DFT results

- NiAs-type aluminum arsenide (P63/mmc, #194), (11-20) slab, 9.4 Å thin film: PET-OMat-S (machine-learned potential) surface energy σ 0.59 J/m²
- Hg3SeTe2 (P3m1, #156), (11-20) slab, 9.0 Å thin film: PW91 (remark: doubtful: it includes the strain energy of another functional's geometry) surface energy σ 0.08 J/m²
- ordered Hf0.5Zr0.5N (P-6m2, #187), (11-20) slab, 9.4 Å thin film: optB88-vdW (remark: doubtful: it includes the strain energy of another functional's geometry) surface energy σ 2.79 J/m²
- Sn2Sb2Te5 (Cm), (010) surface, 6.2 Å film: PET-MAD-S 1.6 (machine-learned potential) surface energy σ 0.11 J/m²
- Co2NiSi6 (Immm, #71), (100) slab, 3.8 Å thin film: MACE-MPA-0 (machine-learned potential) surface energy σ 1.52 J/m²
- VReSi4 (C2/m, #12), (100) slab, 7.7 Å thin film: PBE surface energy σ 2.28 J/m²
- MoSi2C3 (Imm2, #44), (010) slab, 4.8 Å thin film: PBE surface energy σ 1.54 J/m²
- BiCu (P63/mmc, #194), (11-20) slab, 4.4 Å thin film: r²SCAN surface energy σ 0.47 J/m²
- ordered In0.5Al0.5Sb (R3m, #160), (11-20) slab, 9.0 Å thin film: PET-OMat-S (machine-learned potential) surface energy σ 0.41 J/m²
- B1 sodium bromide, (110) slab, 4.2 Å thin film: PET-MAD-S 1.6+D3(BJ) (machine-learned potential) surface energy σ 0.37 J/m²; vs measured: NaBr (Fm-3m): surface energy = 0.178 J/m² ((001) face, extrapolated to 0 K, cleavage or contact angle)
- BN (F-43m), (110) surface, 6.4 Å film: PBE surface energy σ 2.80 J/m²
- InAlB2Sb4 (Cm), (010) surface, 8.1 Å film: PET-OMat-S (machine-learned potential) surface energy σ 0.31 J/m²